Computed values

HSE06, with r2SCAN's spin-orbit correction run on ScGeSe3 in R-3, rhombohedral, light: lamp, lifetime: 1, gap: HSE06, bands: semilocal finished: theoretical band gap in the cell = 1.81 eV
HSE06, with r2SCAN's spin-orbit correction run on GaAlTeS2 in Cmc2_1, orthorhombic finished: theoretical band gap in the cell = 2.05 eV